First-principles data

Formula & Symmetry & System & Functional & Result \\
\hline
Nb$_3$V$_2$N$_6$ & P6$_3$/mcm & double counting: fixed, bands: r2scan, kelvin: 600 & r2SCAN+DMFT at 600 K with a fixed double counting, paramagnetic & DMFT gap in the paramagnetic phase 0.0 eV; DMFT mass enhancement 1.37; maximum persistent local magnetic moment along one axis in the paramagnetic state (DMFT) 0.33 μB; largest single-axis instantaneous local moment from dynamical mean-field theory 1.70 μB \\
Ac2CoN2 & I4/mmm & j: 0.44, double counting: following, bands: r2scan, kelvin: 600 & r2SCAN+DMFT at 600 K with J = 0.44 eV, paramagnetic & DMFT gap in the paramagnetic phase 0.0 eV; maximum persistent local magnetic moment along one axis in the paramagnetic state (DMFT) 0.79 μB; largest single-axis instantaneous local moment from dynamical mean-field theory 1.36 μB \\
MAX-phase Mn$_2$GaC & - & j: 0.55, double counting: fixed, bands: r2scan, kelvin: 600 & r2SCAN+DMFT at 600 K with J = 0.55 eV and a fixed double counting, paramagnetic & DMFT gap in the paramagnetic phase 0.0 eV; maximum persistent local magnetic moment along one axis in the paramagnetic state (DMFT) 0.91 μB; largest single-axis instantaneous local moment from dynamical mean-field theory 2.05 μB \\
PdV$_2$S$_4$ & C2/m & double counting: fixed, bands: pbesol, kelvin: 600 & PBEsol+DMFT at 600 K with a fixed double counting, paramagnetic & DMFT gap in the paramagnetic phase 0.0 eV; DMFT mass enhancement 1.92; electronic specific heat coefficient γ per formula unit from dynamical mean-field theory 27.2 mJ/(mol K²); maximum persistent local magnetic moment along one axis in the paramagnetic state (DMFT) 0.94 μB; largest single-axis instantaneous local moment from dynamical mean-field theory 2.04 μB \\
Hf$_8$MnB$_{18}$ & R-3m & double counting: fixed, bands: r2scan, kelvin: 600 & r2SCAN+DMFT at 600 K with a fixed double counting, paramagnetic & DMFT gap in the paramagnetic phase 0.0 eV; long-lived local magnetic moment (DMFT) 2.76 μB; instantaneous local moment from dynamical mean-field theory 3.16 μB \\
TaNb$_7$Mn$_{16}$Sn$_8$ & I4mm & - & r2SCAN+DMFT at 600 K with a fixed double counting, paramagnetic & DMFT gap in the paramagnetic phase 0.0 eV; largest single-axis instantaneous local moment from dynamical mean-field theory 2.52 μB; maximum persistent local magnetic moment along one axis in the paramagnetic state (DMFT) 1.59 μB \\
V6CoNi & Pm-3 & double counting: fixed, bands: r2scan, kelvin: 600 & r2SCAN+DMFT at 600 K with a fixed double counting, paramagnetic & DMFT gap in the paramagnetic phase 0.0 eV; DMFT mass enhancement 1.30; electronic specific heat coefficient γ per formula unit from dynamical mean-field theory 20.2 mJ/(mol K²); maximum persistent local magnetic moment along one axis in the paramagnetic state (DMFT) 0.16 μB; largest single-axis instantaneous local moment from dynamical mean-field theory 1.84 μB \\
Fe$_2$BiO & I4$_1$/amd & - & PBEsol+DMFT at 600 K with a fixed double counting, paramagnetic & DMFT gap in the paramagnetic phase 0.0 eV; largest single-axis instantaneous local moment from dynamical mean-field theory 2.91 μB; maximum persistent local magnetic moment along one axis in the paramagnetic state (DMFT) 2.71 μB \\